Task: estimate the RPBE ΔSCF on r²SCAN+rVV10 geometries result for a surface Co atom (bonded to 7 Si, and to Zr of the adsorbate; 0.6 Å below the adsorbate-free surface's top heavy atom; one of 3 alike) beside reacted ZrCl4 (split into Cl3Zr (on Co and Si) and Cl (on Co and Si)) on CoSi2(111) (bare, Si-Co-Si termination) (adsorbate coverage of 0.91 per nm²) (remark: its lab check passed, but had no case like this; other products may be lower).
Answer: core-level Co 2p3/2 binding-energy shift (relative to the substrate's own line) -0.14 eV

Q: What does PBEsol ΔSCF on r²SCAN+rVV10 geometries give for a surface Co atom (bonded to 9 Co, and to C and Pt of the adsorbate; 0.2 Å above the adsorbate-free surface's top heavy atom; one of 2 alike) beside reacted Pt(MeCp)Me3 (split into C7H10Pt (on Co) and 2 × CH3 (on Co)) on clean (0001) surface of cobalt (adsorbate coverage of 1.19 per nm²) (remark: its lab check passed, but had no case like this; other products may be lower; about the mean of a spin-split line)?
A: The core-level Co 2p3/2 binding-energy shift (relative to the substrate's own line) is -0.16 eV.